Simulation summary

When a Si dangling bond (backed by one Ge, one O and one Si) with As in place of the Si near the interface of HfO2/SiO2 on Si0.75Ge0.25(001) strained to Si (depth 0.6 Å in Si<sub>0.75</sub>Ge<sub>0.25</sub> from interface 1, upper Si<sub>0.75</sub>Ge<sub>0.25</sub>(001)/SiO<sub>2</sub> interface) is calculated with HSE06 (remark: one site in one model; not checked against measurements), the passivation reaction energy (negative if exothermic) exchanging atoms with grey As and Si (Fermi level at mid-gap of Si0.75Ge0.25) is -0.03 eV.